DFT results

uncovered TiN(100) compared with amorphous SiO2 having an OH density of 4.1 nm⁻², initial uptake of bis(tert-butylimido)bis(dimethylamido)molybdenum after the inhibitor butanethiol (100 Pa; a layer with a one-molecule gap in each cell wherever it stays), precursor partial pressure 10 Pa / transition-state theory on rev-vdW-DF2//r²SCAN+rVV10 (no better than guessing on published processes) (remark: this method missed its lab check on sticking probabilities; first steps on ideal surfaces, not a film's selectivity; one patch of a glass that a learned potential made; the slab has a lower form; this approach missed its lab check on selectivity; uptake on SiO2 may be too high; uptake on TiN(100) is rough) / log₁₀(r(TiN(100))/r(SiO2)), T = 150 °C: -75.1 / log₁₀(r(TiN(100))/r(SiO2)), T = 250 °C: -62.9 / log₁₀(r(TiN(100))/r(SiO2)), T = 350 °C: -54.6